methylated amorphous SiO2 with 2.8 × 10¹⁴ Si-CH3/cm² and 1.4 × 10¹⁴ OH/cm² (SiOCH model), reaction CF3COOH → C2HO2F3(CH3)* (in which the surface's Si-C bond parts, with what it took from the surface in brackets), 10 Pa gas pressure, 1.45 nm² cell | transition-state theory on optB88-vdW//r²SCAN+rVV10 (remark: r2SCAN+rVV10 missed its lab check on sticking probabilities; one patch of a glass that a learned potential made; the slab may have a lower form; with estimated vibrations) | log10 of the rate constant from the adsorbed state in s⁻¹ at 250 °C -14.7
amorphous Si3N4 with 4.3×10¹⁴ cm⁻² NH2 and 4.3×10¹⁴ cm⁻² NH, reaction N-H* + Hf(MeCp)2Me2 → N-Hf(MeCp)2Me* + CH4 (Hf(MeCp)2Me2 = dimethylbis(methylcyclopentadienyl)hafnium) at a full inhibitor layer of acetylacetone (enol) (bound by Hacac + NH2* → C5H7O2* + NH3; 3.4 per nm²), 10 Pa gas pressure, 1.16 nm² cell | transition-state theory on optB88-vdW//r²SCAN+rVV10 (remark: not checked against measurements; from a constrained structure, not a true saddle; its edge-sharing tetrahedra may be unusually reactive; one patch of a glass that a learned potential made; the slab has a lower form; with estimated vibrations) | log10 of the rate constant from the adsorbed state in s⁻¹ at 250 °C -70.5